Simulation summary

Crystal, Space group, Theory, Result
C20H36N4O4P2S4, P-1, r2SCAN+rVV10, "electron effective mass mn* (density of states) 2.4 mₑ; conduction-band effective DOS at 300 K 9.4e+19 cm⁻³; energy separation between the two lowest conduction bands 0.83 eV; hole effective mass 5.6 mₑ; m*_DOS,h 5.1 mₑ; 300 K effective density of valence-band states NV 2.9e+20 cm⁻³"
FeICl5, C2/c, r2SCAN+U+rVV10, "electron effective mass mn* (density of states) 1.8 mₑ; conduction-band effective DOS at 300 K 6e+19 cm⁻³; spacing of the two lowest conduction bands in the spin channel of the CBM 0.27 eV; energy separation to the opposite-spin conduction band minimum 0.62 eV; hole effective mass 2.1 mₑ; m*_DOS,h 1.3 mₑ"
InS, P-6m2, r2SCAN+rVV10, "electron effective mass mn* (density of states) 0.18 mₑ; conduction-band effective DOS at 300 K 1.9e+18 cm⁻³; energy separation between the two lowest conduction bands 0.79 eV; hole effective mass 0.42 mₑ; m*_DOS,h 0.86 mₑ; 300 K effective density of valence-band states NV 2e+19 cm⁻³"
Ti2ON2, P1, DFT-r2SCAN, "electron effective mass mn* (density of states) 0.90 mₑ; conduction-band effective DOS at 300 K 2.1e+19 cm⁻³; energy separation between the two lowest conduction bands 0.64 eV; hole effective mass 1.7 mₑ; m*_DOS,h 3.4 mₑ; 300 K effective density of valence-band states NV 1.6e+20 cm⁻³"